Simulation summary

| formula | symmetry | system | theory | remark | result | measured |
|---|---|---|---|---|---|---|
| Co2PtSiGe | Amm2 | - | DFT (LDA) | doubtful: it includes the strain energy of another functional's geometry | formation energy per atom -0.17 eV per atom | - |
| C6H18Si2Te | C2/c | - | HSE06+D3 | - | unit-cell edge length a 9.461 angstrom; unit-cell parameter b 11.04 angstrom; c 11.60 angstrom; crystal density 1.548 g/cm3; mean NN distance 1.202 angstrom; conventional unit cell angle β 104.0 ° | - |
| TaTiVMo5 | I4mm | - | PET-OMat-S (machine-learned potential) | - | bulk elastic modulus 213 GPa | - |
| Ti5Mo4 | P-3m1 | (10-10)-plane biaxial strain: -2.4% | HSE03 | - | atomic volume 15.6 Å3/atom | - |
| Mg4Te2I3Br | Cm | - | rVV10 | - | lowest optical-branch frequency at the BZ center (negative for an imaginary mode) 45.67 cm^-1 | - |
| HfFe2 | Fd-3m | in the unit cell of HfMo2 | r²SCAN-L | - | net magnetic moment μ 1.29 μB per atom | unstrained HfFe2 (MgCu2 type, Fd-3m): saturation moment per atom = 0.973 μB |
| Ni3Au2CuSn2 | Pm | -1.2% uniaxial strain along [100] | DFT-HSE06 | - | theoretical band gap Eg 0.00 eV | - |
| Ga2SbP | Pmc21 | on the lattice of Ga2AsP | DFT-PBEsol | doubtful: the gap is so narrow that the bands may be inverted | orientationally averaged effective hole mass (harmonic average) 0.207 m_0 | - |